Simulation summary

## hafnium(IV) oxide (space group #29)
GGA-PBE results
remark: doubtful: it includes the strain energy of another functional's geometry
formation energy: -3.53 eV per atom
expt.: HfO2 (phase not stated): formation enthalpy = -273.6 kcal/mol (298.15 K, combustion calorimetry)

## N3 Nb1 Ti2 (space group #139)
r²SCAN results
remark: doubtful: it includes the strain energy of another functional's geometry
formation energy: -1.69 eV per atom

## B1 Rb1 Se3 (space group #14)
GGA-PBEsol results
formation energy: -0.55 eV per atom

## O4 Pb1 Si1 (space group #31)
DFT-LDA results
formation energy: -1.97 eV per atom

## Ge2 Ni1 Pd1 (space group #31)
GGA-PBEsol results
formation energy: -0.40 eV per atom

## Sc8 Te1 (space group #189)
GGA-PBE results
formation energy: -0.28 eV per atom

## Cd3PbSn2S6 (space group Pm)
PET-MAD-S 1.6 (machine-learned potential) results
formation energy: -0.61 eV per atom

## millerite (NiS) (space group R3m)
optB86b-vdW results
remark: doubtful: it includes the strain energy of another functional's geometry
formation energy: -0.51 eV per atom
expt.: formation enthalpy = -83 kJ/mol, or -0.43 eV/atom (trigonal, 298 K)

## GeSb2STe3 (space group R3m)
DFT-LDA results
formation energy: -0.12 eV per atom

## 6H-zinc monosulfide (space group #186)
r²SCAN+D3(BJ)-ATM results
remark: doubtful: it includes the strain energy of another functional's geometry
formation energy: -1.02 eV per atom
expt.: ZnS (phase not stated): formation enthalpy = -206 kJ/mol (298 K)

## ordered WS₀.₅Se₁.₅ (space group #12), nanosheet, 1-layer-thick film
DFT-LDA results
remark: doubtful: it includes the strain energy of another functional's geometry
formation energy: -0.67 eV per atom

## Mo2 S2 Se1 Te1 (space group #8)
PET-OMat-S+D3(BJ) (machine-learned potential) results
formation energy: -0.73 eV per atom